DFT results

| crystal | space group | method | result |
|---|---|---|---|
| CrIr3 | P6_3/mmc | DFT (r2SCAN) | Cr 3d projected DOS at the Fermi level (states/eV per Cr atom) 0.78; Ir 5d projected DOS at the Fermi level (states/eV per Ir atom) 0.55 |
| palladium monotelluride | Fm-3m | DFT (r2SCAN) | Pd 4d projected DOS at the Fermi level (states/eV per Pd atom) 0.38; Te 5s projected DOS at the Fermi level (states/eV per Te atom) 0.036; Te 5p projected DOS at the Fermi level (states/eV per Te atom) 0.64 |
| CrZn2Al | P4/mmm | DFT (r2SCAN) | Cr 3d projected DOS at the Fermi level (states/eV per Cr atom) 0.52; Zn 3d projected DOS at the Fermi level (states/eV per Zn atom) 0.010; Al 3p projected DOS at the Fermi level (states/eV per Al atom) 0.24 |
| Y7Fe4C9 | C2/m | DFT (r2SCAN) | Y 4d projected DOS at the Fermi level (states/eV per Y atom) 0.18; Fe 3d projected DOS at the Fermi level (states/eV per Fe atom) 0.22; C 2p projected DOS at the Fermi level (states/eV per C atom) 0.064 |